Relaxed structures from a DFT study of interstitial H at the P core of the perfect 60° dislocation in InP (F-43m)

They can include metastable forms and reference structures, such as a clean host or a free molecule. Learned potentials proposed many of the starting structures, and made any amorphous part.

The defect in the dipole's cell (HIn288P288, charge +1), relaxed in r2SCAN:
577
Lattice="19.6787 -20.5315 -0.9592 23.5939 20.5315 0.4259 0 0 16.707" pbc="T T T"
P 23.938 -3.853 -0.056
In 19.068 -2.98 -0.055
In 26.349 -2.995 -0.052
P 16.724 -3.88 0.043
P 21.716 -7.261 0.126
P 29.093 -7.193 0.141
In 24.122 -6.413 0.094
P 31.577 -3.573 0.093
P 21.518 -17.538 0.202
In 23.972 -16.658 0.195
P 24.138 -14.093 0.219
In 26.583 -13.261 0.226
P 26.645 -10.675 0.191
In 21.781 -9.821 0.198
In 29.078 -9.804 0.221
In 16.915 -6.425 0.21
In 31.519 -6.228 0.194
In 16.81 -16.69 0.263
P 16.954 -14.137 0.333
In 19.346 -13.246 0.258
P 19.382 -10.689 0.259
In 14.637 -9.885 0.404
P 14.574 -7.359 0.423
In 12.047 -3.235 0.428
In 34.203 -2.896 0.407
P 12.248 -10.721 0.528
In 9.82 -6.648 0.634
P 42.144 -0.472 0.576
In 37.47 0.431 0.61
P 34.998 -0.419 0.691
P 7.404 -7.349 0.754
P 9.754 -4.156 0.794
P 38.004 2.95 0.764
In 5.349 -2.932 0.932
In 33.453 4.058 0.937
In 35.861 7.294 0.884
P 33.444 6.564 0.997
P 6.103 -0.448 1.109
In 1.32 0.461 1.096
P 31.095 3.177 1.066
In 31.013 10.666 1.1
In 8.638 0.409 1.155
P 9.231 2.921 1.193
In 28.661 7.342 1.171
P 28.616 9.865 1.201
In 11.8 3.667 1.336
P 11.777 6.286 1.274
P 26.312 6.414 1.301
In 14.201 7.219 1.331
P 14.213 9.829 1.261
P 21.488 9.808 1.34
In 16.65 10.672 1.326
In 23.886 10.687 1.303
P 23.952 13.244 1.34
P 16.728 13.254 1.326
In 26.344 14.147 1.291
In 26.451 3.87 1.356
P 19.12 6.387 1.386
In 21.525 7.248 1.37
In 19.174 14.089 1.364
P 19.401 16.651 1.43
P 26.539 16.7 1.39
In 21.859 17.541 1.431
P 14.928 -0.542 1.536
P 16.866 2.956 1.461
P 24.11 2.953 1.47
In 19.276 3.825 1.479
In 17.284 0.41 1.643
P 22.165 -0.47 1.728
P 29.323 -0.425 1.715
In 24.53 0.421 1.714
In 22.672 -2.995 2.009
In 31.424 0.854 2.025
P 20.29 -3.856 2.052
P 27.683 -3.808 2.073
In 15.501 -3.023 2.105
In 30.123 -2.899 2.12
P 25.378 -7.248 2.194
In 20.496 -6.408 2.21
In 27.799 -6.385 2.212
P 17.938 -17.577 2.343
In 20.355 -16.662 2.295
P 20.525 -14.105 2.34
In 22.94 -13.234 2.307
P 22.994 -10.67 2.288
P 30.279 -10.717 2.325
In 25.415 -9.822 2.272
P 18.116 -7.279 2.298
P 32.732 -7.163 2.306
In 15.812 -13.254 2.436
In 18.195 -9.828 2.352
P 15.82 -10.718 2.481
In 13.365 -6.499 2.505
In 35.205 -6.391 2.452
P 13.22 -3.969 2.525
P 35.392 -3.813 2.502
In 11.054 -9.922 2.633
In 37.908 -2.997 2.562
P 11.017 -7.412 2.706
P 38.565 -0.491 2.69
In 41.016 0.426 2.668
In 34.051 0.677 2.824
In 6.286 -6.45 2.862
In 8.775 -3.188 2.924
In 36.953 3.914 2.866
P 6.374 -3.912 2.993
P 34.561 3.158 3.004
P 37.016 6.44 2.958
In 32.262 7.366 3.101
P 9.581 -0.75 3.244
P 2.469 -0.434 3.17
In 4.945 0.457 3.191
P 5.484 2.991 3.237
In 29.92 4.043 3.166
P 29.871 6.551 3.246
P 32.222 9.879 3.171
In 7.986 3.806 3.276
P 8.106 6.386 3.281
In 13.008 10.746 3.336
In 27.446 10.719 3.303
P 13.152 2.849 3.423
P 27.65 3.005 3.45
P 15.459 6.375 3.434
In 10.565 7.201 3.351
In 25.117 7.275 3.394
P 17.866 9.81 3.42
P 25.069 9.824 3.385
In 20.286 10.663 3.43
P 20.364 13.228 3.449
P 27.482 13.258 3.365
In 22.78 14.107 3.436
In 13.616 0.275 3.534
In 15.569 3.793 3.519
In 22.902 3.836 3.547
P 22.738 6.39 3.461
In 17.884 7.236 3.466
P 23.006 16.664 3.512
In 25.424 17.587 3.486
P 20.522 2.962 3.586
P 18.547 -0.462 3.774
P 25.763 -0.477 3.836
In 20.923 0.42 3.782
In 28.08 0.494 3.765
P 23.938 -3.853 4.122
In 19.056 -2.981 4.116
In 26.349 -2.994 4.126
P 16.71 -3.882 4.218
P 21.717 -7.261 4.304
P 29.093 -7.191 4.319
In 24.123 -6.414 4.272
P 31.578 -3.572 4.27
P 21.518 -17.538 4.374
In 16.811 -16.69 4.442
In 23.972 -16.659 4.365
P 24.139 -14.093 4.393
In 26.581 -13.253 4.403
In 19.347 -13.245 4.435
P 19.383 -10.688 4.437
P 26.645 -10.67 4.369
In 21.782 -9.821 4.376
In 29.079 -9.802 4.401
In 16.912 -6.425 4.384
In 31.52 -6.227 4.371
P 11.454 -0.647 4.419
P 16.955 -14.137 4.514
In 14.628 -9.859 4.571
P 14.556 -7.327 4.581
In 12.069 -3.102 4.646
In 34.204 -2.896 4.583
P 12.248 -10.719 4.707
P 42.143 -0.474 4.745
In 9.827 -6.631 4.813
In 37.474 0.432 4.787
P 7.412 -7.339 4.933
P 35.004 -0.42 4.869
P 38.005 2.952 4.942
P 9.808 -4.139 4.978
In 5.349 -2.941 5.097
In 33.453 4.06 5.115
In 35.862 7.296 5.062
P 31.095 3.179 5.242
P 33.445 6.566 5.174
P 6.054 -0.457 5.291
In 8.581 0.388 5.287
In 1.32 0.462 5.255
In 28.664 7.346 5.348
In 31.019 10.675 5.276
P 9.22 2.898 5.36
P 11.777 6.258 5.444
P 14.211 9.825 5.438
P 28.621 9.87 5.378
In 11.798 3.618 5.477
In 26.452 3.873 5.532
P 26.315 6.417 5.478
In 14.193 7.213 5.505
In 21.526 7.248 5.547
P 21.489 9.808 5.517
In 16.648 10.671 5.503
In 23.886 10.686 5.48
P 23.951 13.243 5.516
P 16.726 13.253 5.503
In 19.173 14.088 5.54
In 26.344 14.144 5.466
P 16.867 2.957 5.635
P 24.112 2.954 5.647
P 19.121 6.388 5.563
P 19.399 16.65 5.606
P 26.54 16.695 5.56
In 21.855 17.54 5.605
P 14.942 -0.55 5.709
In 19.276 3.825 5.657
In 17.286 0.411 5.825
P 22.169 -0.469 5.903
P 29.323 -0.425 5.891
In 24.533 0.422 5.89
P 20.282 -3.855 6.225
In 22.667 -2.995 6.184
In 31.427 0.852 6.191
P 27.684 -3.808 6.25
In 15.511 -3.018 6.297
In 30.124 -2.899 6.297
P 25.379 -7.249 6.371
In 20.492 -6.407 6.385
In 27.8 -6.385 6.39
P 17.942 -17.583 6.517
In 20.357 -16.665 6.469
P 20.527 -14.107 6.515
In 22.941 -13.235 6.482
P 22.996 -10.671 6.464
P 30.28 -10.727 6.501
In 18.192 -9.826 6.529
In 25.416 -9.822 6.452
P 18.111 -7.277 6.475
P 32.731 -7.165 6.483
In 15.808 -13.24 6.61
In 35.203 -6.393 6.629
P 15.81 -10.7 6.65
In 13.368 -6.496 6.685
P 13.232 -3.973 6.708
P 35.39 -3.815 6.679
In 37.906 -2.998 6.738
In 11.053 -9.919 6.812
In 41.018 0.422 6.84
P 11.019 -7.41 6.883
P 38.566 -0.493 6.867
In 6.283 -6.454 7.039
In 34.051 0.677 6.997
In 36.953 3.917 7.044
In 8.767 -3.185 7.087
P 37.016 6.444 7.137
P 6.369 -3.918 7.163
P 34.561 3.159 7.181
P 2.434 -0.434 7.344
In 29.921 4.042 7.344
In 32.263 7.368 7.278
P 32.222 9.881 7.348
P 9.532 -0.743 7.407
In 4.893 0.463 7.354
P 5.476 2.989 7.41
In 7.983 3.804 7.436
P 29.872 6.55 7.423
P 8.104 6.384 7.454
In 10.569 7.186 7.518
In 13.006 10.744 7.511
In 27.447 10.718 7.479
P 27.48 13.256 7.541
P 13.144 2.842 7.587
P 27.65 3.006 7.627
P 15.455 6.367 7.608
P 22.739 6.391 7.637
In 17.88 7.232 7.641
In 25.118 7.275 7.57
P 17.863 9.807 7.596
P 25.07 9.824 7.561
In 20.284 10.661 7.606
P 20.362 13.226 7.625
In 22.778 14.106 7.612
In 13.554 0.266 7.659
In 15.565 3.784 7.692
In 22.903 3.837 7.724
P 23.002 16.662 7.686
In 25.419 17.583 7.656
P 20.523 2.963 7.763
P 18.563 -0.463 7.945
In 28.082 0.495 7.942
P 25.764 -0.476 8.014
In 20.934 0.422 7.96
P 23.938 -3.852 8.296
In 19.058 -2.982 8.297
In 26.349 -2.993 8.301
In 24.122 -6.413 8.447
P 16.711 -3.881 8.409
P 31.578 -3.573 8.447
In 23.969 -16.657 8.539
P 26.646 -10.677 8.547
P 21.717 -7.262 8.478
P 29.093 -7.195 8.495
In 31.519 -6.229 8.548
P 21.516 -17.539 8.552
In 16.813 -16.695 8.613
P 24.138 -14.093 8.57
In 26.583 -13.262 8.581
In 19.349 -13.248 8.609
P 19.384 -10.691 8.61
In 21.782 -9.822 8.551
In 29.08 -9.808 8.576
In 16.91 -6.423 8.564
P 11.401 -0.653 8.584
P 16.958 -14.142 8.679
In 14.625 -9.85 8.751
P 14.552 -7.317 8.767
In 12.074 -3.103 8.821
In 34.204 -2.896 8.761
P 12.246 -10.712 8.888
P 42.133 -0.475 8.925
In 9.826 -6.636 8.99
P 35.001 -0.42 9.045
In 37.474 0.43 8.963
P 7.41 -7.341 9.11
P 9.809 -4.144 9.138
P 38.006 2.949 9.117
In 35.862 7.301 9.241
In 5.337 -2.947 9.261
In 33.454 4.062 9.291
In 8.486 0.404 9.398
In 1.305 0.464 9.436
P 31.096 3.179 9.42
P 33.446 6.568 9.351
P 5.992 -0.452 9.454
P 9.201 2.893 9.529
In 28.663 7.346 9.524
In 31.018 10.673 9.453
In 11.786 3.6 9.638
P 11.774 6.245 9.62
P 14.208 9.822 9.613
P 28.62 9.87 9.555
In 26.34 14.141 9.641
In 26.452 3.873 9.71
P 19.119 6.386 9.738
P 26.315 6.417 9.655
In 14.189 7.209 9.676
In 21.524 7.246 9.723
P 21.487 9.807 9.693
In 16.646 10.668 9.678
In 23.885 10.685 9.656
P 23.948 13.242 9.693
P 16.724 13.251 9.679
In 19.17 14.087 9.716
P 26.53 16.692 9.734
P 14.947 -0.556 9.848
P 16.863 2.951 9.812
P 24.111 2.954 9.824
In 19.273 3.823 9.832
P 19.395 16.649 9.782
In 21.851 17.538 9.781
In 17.295 0.4 9.987
P 22.169 -0.468 10.085
P 29.324 -0.424 10.069
In 24.533 0.423 10.069
P 20.291 -3.856 10.4
P 27.683 -3.808 10.426
In 22.673 -2.994 10.36
In 31.426 0.855 10.377
P 25.378 -7.25 10.547
In 15.489 -3.023 10.481
In 30.123 -2.899 10.473
In 20.356 -16.666 10.648
P 22.994 -10.672 10.642
In 25.415 -9.824 10.627
P 18.118 -7.281 10.647
In 20.496 -6.409 10.56
In 27.799 -6.386 10.565
P 17.94 -17.58 10.695
P 20.526 -14.108 10.693
In 22.941 -13.237 10.661
P 30.279 -10.733 10.677
In 18.197 -9.83 10.703
P 32.731 -7.168 10.66
In 15.814 -13.259 10.777
P 15.823 -10.724 10.807
In 35.203 -6.394 10.806
In 13.361 -6.46 10.864
P 13.197 -3.935 10.934
P 35.391 -3.816 10.856
In 37.908 -2.999 10.917
In 11.054 -9.907 10.994
P 38.567 -0.493 11.045
In 41.019 0.424 11.024
P 11.018 -7.395 11.069
In 6.279 -6.461 11.216
In 8.759 -3.222 11.244
In 34.052 0.676 11.176
In 36.954 3.913 11.218
P 6.356 -3.922 11.332
P 37.017 6.439 11.31
P 34.562 3.157 11.357
P 9.369 -0.723 11.534
P 2.421 -0.434 11.525
In 4.87 0.475 11.531
In 29.921 4.046 11.52
In 32.264 7.371 11.455
P 32.224 9.885 11.526
P 5.469 2.992 11.588
In 7.98 3.786 11.617
P 8.103 6.37 11.634
P 29.873 6.554 11.599
In 10.565 7.18 11.691
In 25.116 7.273 11.747
P 25.067 9.822 11.738
In 13.005 10.74 11.687
In 27.444 10.715 11.656
P 27.476 13.253 11.718
P 13.148 2.881 11.783
P 27.651 3.006 11.803
P 15.458 6.383 11.785
P 22.737 6.389 11.814
In 17.886 7.238 11.818
P 17.864 9.81 11.773
In 20.285 10.662 11.782
P 20.36 13.227 11.802
In 22.775 14.105 11.788
In 25.411 17.582 11.83
In 13.765 0.378 11.857
P 20.52 2.961 11.94
In 15.585 3.81 11.872
In 22.901 3.836 11.9
P 22.996 16.662 11.863
P 18.552 -0.463 12.125
In 20.926 0.421 12.138
In 28.081 0.495 12.119
P 11.449 -0.742 12.228
P 25.764 -0.476 12.191
P 23.939 -3.853 12.474
In 19.067 -2.981 12.467
In 26.35 -2.994 12.479
In 24.122 -6.413 12.624
P 16.725 -3.887 12.571
P 31.578 -3.573 12.623
P 21.516 -17.539 12.733
In 23.969 -16.661 12.723
P 24.138 -14.095 12.749
P 26.645 -10.677 12.722
In 21.781 -9.822 12.729
In 29.078 -9.807 12.75
P 21.717 -7.261 12.656
P 29.093 -7.195 12.671
In 16.918 -6.432 12.738
In 31.519 -6.229 12.724
In 16.812 -16.691 12.793
In 26.582 -13.262 12.756
In 19.347 -13.247 12.787
P 19.383 -10.69 12.789
P 16.955 -14.138 12.861
In 14.638 -9.896 12.905
P 14.577 -7.372 12.893
In 34.205 -2.897 12.937
P 12.248 -10.724 13.059
In 12.04 -3.119 13.136
P 42.14 -0.473 13.109
In 37.476 0.43 13.141
In 9.834 -6.608 13.178
P 35.005 -0.421 13.221
P 7.418 -7.331 13.288
P 38.006 2.95 13.294
P 9.757 -4.105 13.351
In 5.331 -2.953 13.435
In 35.86 7.292 13.414
H 11.237 -0.087 13.462
In 33.452 4.058 13.467
P 33.443 6.563 13.527
P 5.972 -0.449 13.628
In 1.316 0.462 13.629
P 31.094 3.177 13.594
In 31.021 10.681 13.63
In 8.449 0.354 13.668
P 9.196 2.855 13.71
In 28.664 7.348 13.701
P 28.623 9.873 13.732
In 11.775 3.616 13.846
P 11.771 6.25 13.801
P 26.316 6.418 13.831
P 14.208 9.82 13.792
In 23.883 10.684 13.833
In 26.336 14.141 13.817
In 26.452 3.873 13.886
P 19.118 6.384 13.916
In 14.192 7.207 13.86
In 21.523 7.245 13.9
P 21.485 9.806 13.87
In 16.646 10.668 13.857
P 23.945 13.241 13.869
P 16.725 13.251 13.857
In 19.172 14.087 13.895
P 26.523 16.693 13.907
P 16.861 2.949 13.989
P 24.112 2.954 14
In 19.272 3.821 14.011
P 19.399 16.649 13.961
In 21.856 17.539 13.963
P 14.902 -0.525 14.105
P 29.322 -0.426 14.245
In 17.275 0.394 14.169
In 24.532 0.422 14.245
P 22.167 -0.469 14.26
In 22.671 -2.995 14.537
In 31.426 0.85 14.544
P 20.288 -3.854 14.579
P 27.683 -3.809 14.603
In 15.516 -3.02 14.634
In 30.123 -2.9 14.65
P 25.378 -7.25 14.724
In 20.494 -6.406 14.739
In 27.799 -6.386 14.742
In 20.355 -16.664 14.828
In 22.94 -13.236 14.838
P 22.994 -10.671 14.818
In 25.415 -9.823 14.803
P 18.115 -7.281 14.829
P 32.731 -7.165 14.836
P 17.939 -17.579 14.874
P 20.525 -14.106 14.87
P 30.278 -10.724 14.853
In 18.193 -9.83 14.882
In 15.811 -13.25 14.961
P 15.814 -10.712 14.998
In 13.417 -6.611 15.015
In 35.204 -6.392 14.983
P 35.391 -3.814 15.033
P 13.307 -4.112 15.066
In 37.908 -2.998 15.094
In 11.047 -9.926 15.162
P 11.027 -7.416 15.235
P 38.566 -0.492 15.224
In 41.017 0.425 15.203
In 34.05 0.676 15.349
In 6.27 -6.468 15.392
In 36.953 3.913 15.396
P 6.308 -3.931 15.521
In 8.688 -3.191 15.464
P 34.56 3.157 15.533
P 37.016 6.44 15.487
In 32.26 7.363 15.631
P 11.587 -1.188 15.726
P 2.454 -0.434 15.713
In 29.92 4.039 15.696
P 32.217 9.875 15.702
P 9.466 -0.749 15.759
In 4.916 0.467 15.753
P 5.479 2.992 15.771
In 7.989 3.789 15.795
P 8.105 6.373 15.808
P 29.87 6.547 15.776
In 27.441 10.713 15.832
In 10.562 7.192 15.871
In 25.116 7.272 15.923
P 25.065 9.821 15.914
In 13.006 10.744 15.864
P 27.468 13.25 15.894
P 13.121 2.866 15.982
P 27.648 3.004 15.98
P 15.453 6.364 15.964
P 22.737 6.388 15.991
In 17.88 7.23 15.995
P 17.863 9.805 15.95
In 20.284 10.661 15.96
P 20.363 13.226 15.979
In 22.779 14.106 15.967
P 23.008 16.663 16.043
In 25.427 17.583 16.017
In 13.574 0.333 16.144
P 20.521 2.961 16.116
In 15.571 3.782 16.052
In 22.902 3.835 16.077
P 18.547 -0.463 16.302
In 20.923 0.42 16.313
In 28.081 0.494 16.295
P 25.764 -0.477 16.368
